Computed values

tantalum vanadium carbide TaV$_{5}$C$_{4}$ (space group C2/m) by r²SCAN => electron-phonon resistivity at 300 K 53.3 μΩ-cm
half-Heusler MgPtSb (space group F$\bar{4}$3m) by r²SCAN => electron-phonon resistivity at 300 K 11.7 μΩ-cm
SrPd$_{2}$Bi$_{2}$ intermetallic (space group P2$_{1}$/m) by r²SCAN => electron-phonon resistivity at 300 K 40.9 μΩ-cm
tantalum boride Ta$_{3}$B$_{4}$ (space group Immm) by r²SCAN => electron-phonon resistivity at 300 K 9.6 μΩ-cm
hafnium vanadium boride HfVB$_{4}$ (space group P6/mmm) by r²SCAN => electron-phonon resistivity at 300 K 8.9 μΩ-cm
ScPd$_{6}$In$_{8}$ intermetallic (space group R$\bar{3}$) by r²SCAN => electron-phonon resistivity at 300 K 16.5 μΩ-cm
Na3Pt4Ge4 (space group I-43m) by r²SCAN => electron-phonon resistivity at 300 K 27.4 μΩ-cm
palladium zinc phosphide Pd$_{7}$ZnP$_{2}$ (space group I4/mmm) by PBEsol => electron-phonon resistivity at 300 K 15.5 μΩ-cm